PtPd2Mg8 (space group Immm); r²SCAN; shear modulus: 32 GPa; E: 84 GPa
Cu2Bi3Sb3O14 (space group R-3m); r²SCAN; ρ: 7.99 g/cc; decomposition energy (negative if stable): 55 meV/atom; energy of cohesion: 4.15 eV per atom; N(EF): 0.09 per eV per atom